Computed values

crystal	case	functional	remark	energy to desorb the etch product [eV]
fluorinated (-111)-oriented slab of monoclinic HfO₂ with 18.3 × 10¹⁴ fluorine atoms per cm²	reaction Hf(hfac)3* + F* → Hf vacancy + HfF(hfac)3(g) at a top Hf atom (originally bonded to 6 F; already out on the surface, 6.3 Å from its lattice site), after surface restructuring, in a cell of 1.31 nm²	RPBE//r²SCAN+rVV10	not checked against measurements; crowded by its periodic images; the surface has many rebuilt forms, and lower ones may exist; the surface is metastable, as it has a lower form	-1.53
β-ZrF4(100)	reaction Zr(OH)3* + F* → Zr vacancy + ZrF(OH)3(g) at a top Zr atom (originally bonded to 6 F), 1.54 nm² cell	RPBE//r²SCAN+rVV10	not checked against measurements	1.21
GaF₃(01-12) with a single extra GaF₃ formula unit	reaction GaBr* + 2 F* → GaF2Br(g) at the added Ga atom (originally bonded to 6 F), 2.01 nm^2 surface supercell	r²SCAN+rVV10	not checked against measurements	2.86
ScF3(100) at its fivefold site	reaction Sc(CH3COO)* + 2 F* → Sc vacancy + ScF2(CH3COO)(g) at a top Sc atom (originally bonded to 5 F), 1.62 nm² cell	RPBE//r²SCAN+rVV10	not checked against measurements; includes a rearrangement of the surface; the vacancy's form may be peculiar to r2SCAN+rVV10	4.59
amorphous ZrF4	reaction Zr(C2H5)* + 3 F* → Zr vacancy + ZrF3(C2H5)(g) at a top Zr atom (originally bonded to 6 F), 1.39 nm² cell	HSE06-D3(BJ)//r²SCAN+rVV10	not checked against measurements; one site of one small amorphous model	2.95
α-AlF₃(01-12) with an added AlF₃ monomer	reaction Al(acnac)2* + F* → AlF(acnac)2(g) (acnac = 4-iminopent-2-en-2-olate) at the added Al atom (originally bonded to 5 F), 1.92 nm^2 surface supercell	RPBE//r²SCAN+rVV10	not checked against measurements	1.27
(001) CuCl₂ surface	reaction Cu(Me2amd)* + Cl* → Cu vacancy + CuCl(Me2amd)(g) (Me2amd = N,N'-dimethylacetamidinate) at a top Cu atom (originally bonded to 4 Cl), 1.67 nm^2 surface supercell	rev-vdW-DF2//r²SCAN+rVV10	not checked against measurements; a ligand is more a radical than an anion; a lower magnetic state may exist; its electronic state is in doubt	1.73